aqueous cleavage of the Si-N bond of Si(NH2)3-NHSiH3 (a cluster model of silicon nitride) by HO2⁻ (keeping its O-O bond), microsolvated by 3 extra waters, 1 mol/L etchant, associative route | PBE0-D3(BJ)/SMD//B3LYP-D4 (remark: this method missed its lab check; the change with temperature is unreliable; ωB97M-V's Si-N barriers are far below those from measured etch rates) | log10 of the per-bond transition state theory rate in s⁻¹ at 80 °C in 1 M etchant: 2.9